Task: estimate the r2SCAN result for F4PdRa in Cmc21, no. 36.
Answer: largest atomic moment 1.30 μB, magnetisation 0.00 T and lead of parallel spins over the best other order -160 meV per magnetic atom

Task: estimate the r2SCAN result for Cr3Mg2O8Sc in C2, no. 5.
Answer: largest atomic moment 2.42 μB, magnetisation 0.00 T and lead of parallel spins over the best other order -27 meV per magnetic atom